DFT results

crystal & symmetry & case & experimental value & method & remark & result \\
\hline
ordered Hf0.5Zr0.5S2 & No. 119 & (100) slab, thickness t = 7.6 Å & - & DFT-PBEsol & - & ionization energy 5.77 eV \\
alpha-cristobalite SiO2 & P43212 & (001) surface, 15.5 Å film & SiO2 (amorphous): ionisation energy = 9.4 eV & DFT-PBEsol & - & ionization energy 7.90 eV \\
CsCl-type LaHg & No. 221 & (110) slab, thickness t = 13.8 Å & - & PET-OMAD-S (machine-learned potential) & - & E_surf 0.65 J m⁻² \\
ordered PbS0.5Se0.5 & No. 166 & (11-20) slab, thickness t = 8.6 Å & - & DFT (LDA) & doubtful: it includes the strain energy of another functional's geometry & E_surf 0.43 J m⁻² \\
scandium nitride (ScN) & - & (001)-oriented film, thickness ~9 Å, In replacing the outermost Sc atoms & - & DFT-PBE & - & conduction band minimum below the vacuum level 3.58 eV \\
intermetallic FeCoNi & No. 10 & (001) slab, thickness t = 6.1 Å & - & DFT-PBE & - & magnetization M 1.71 Bohr magnetons per atom \\
MgCdCl4 & C2/m & sheet, 2 layers & - & MACE-MPA-0+D3(BJ) (machine-learned potential) & - & energy of cleavage 0.22 J m⁻² \\
ordered Ga0.6Al0.4As & No. 44 & (100) slab, thickness t = 8.1 Å & - & DFT (LDA) & doubtful: it includes the strain energy of another functional's geometry & E_surf 0.84 J m⁻² \\
zirconium titanium niobium nitride (ZrTiNbN3) & No. 44 & (010) slab, thickness t = 6.6 Å & - & DFT-PBE & - & theoretical bandgap energy 0.00 eV \\
3R-MoSe2 & No. 160 & isolated sheet, number of layers: 3 & - & TPSS & doubtful & conduction band minimum below the vacuum level 4.12 eV \\
WMo & Cmmm & (010) surface, 11.1 Å film & - & RPBE & - & work function Φ 4.45 eV \\
tantalum silicide (Ta2Si) & No. 140 & (101) slab, thickness t = 7.8 Å & - & DFT-PBE & - & work function Φ 3.75 eV \\
ordered LuTa0.5Nb0.5O4 & No. 3 & Vac_Lu× defect (site 2 of 2), 24-atom cell, chemical potentials of the pure elements & - & DFT-PBE & doubtful: it includes the strain energy of another functional's geometry & E_form 14.01 eV \\
costibite CoSbS & - & S_Co× defect, 24-atom cell, chemical potentials of the pure elements & - & DFT-r2SCAN & doubtful: it includes the strain energy of another functional's geometry & E_form 3.09 eV \\
intermetallic MgCuAl2 & - & (001)-oriented film, thickness ~7 Å, Si replacing the outermost Al atoms & - & DFT-PBEsol & - & average nearest-neighbor distance ⟨dNN⟩ 2.457 Å; thickness excluding van der Waals radii 4.743 Å; nearest-neighbor distance between a substituted site and the rest of the film 2.321 Å \\
hafnium titanium nitride (HfTi2N3) & No. 139 & - & - & PET-OMAD-S (machine-learned potential) & - & formation enthalpy -1.94 eV per atom \\
ordered Ga0.5Al0.5P0.25As0.75 & No. 38 & - & - & GFN1-xTB (tight binding) & - & shear modulus (VRH average) 30.92 GPa; E_VRH 79.80 GPa \\
intermetallic AgAu4CuSn6 & No. 146 & - & - & PET-OMAD-S (machine-learned potential) & - & shear modulus (VRH average) 23.05 GPa; E_VRH 63.25 GPa; ω_max(Γ) of the simulation cell 195.1 cm⁻¹; Poisson's ratio from the Hill-averaged bulk and shear moduli 0.372; polycrystalline longitudinal elastic wave velocity vl 3.264 km s⁻¹; shear sound speed (polycrystalline) 1.474 km s⁻¹ \\
intermetallic Mn3Ir & No. 194 & (0001) slab, thickness t = 8.0 Å & - & DFT-PBEsol & doubtful & electronic density of states near the Fermi level (within about 0.2 eV) 1.196 states/eV per atom \\
intermetallic Mn2Fe3Co3 & No. 166 & - & - & DFT-r2SCAN & - & electronic density of states near the Fermi level (within about 0.4 eV) 0.617 states/eV per atom; spin polarization ratio near the Fermi energy -6.72 %; maximum atom-resolved spin moment 3.035 μ_B \\
ordered K3AuSi1.5Ge2.5 & No. 6 & - & - & optB88-vdW & - & directionally averaged hole effective mass (harmonic mean) 0.494 m_0 \\
manganese sulfide (MnS2) & No. 2 & isolated sheet, 1 monolayer & - & DFT-PBE & - & conduction band minimum below the vacuum level 5.02 eV \\
Sc2Ge2S5 & P-3m1 & Ti substituting for Sc, 1 in 8 & - & SevenNet-0 (machine-learned potential) & doubtful: it includes the strain energy of another functional's geometry & substitutional energy 1.51 eV \\
BiCuSeO & P4/nmm & Br substituting for Se, 1 in 8 & - & DFT-PBE & - & ⟨d⟩ from the doped site to its 4 NNs 3.266 Å; relative change in volume per atom 3.739 % \\